With DD-PBE0 on HSE06 geometries, we obtain for Si-site vanadium next to a Si vacancy in 4H-SiC (P6₃mc, No. 186) (4H polytype, charge -2, spin 1/2, on the hexagonal site of Si and the quasi-cubic site of Si, about C1 symmetry, nucleus: V with 4 C at 1.77 to 2.08 Å, part of the defect, 4.38 Å from the atom with the most spin) (remark: not checked against measurements; the ground state is unsure) a CQ(⁵¹V) of 8.66 MHz.